Calculations on a superlattice of alternating (110) layers of perovskite SrTiO3 and SrZrO3 (alternating 1 and 3 cation planes, zero stress) with r2SCAN+rVV10 (remark: not checked against measurements) yield a total energy relative to the perovskite end members (0.25 SrTiO3 + 0.75 SrZrO3) of 58.9 meV per formula unit.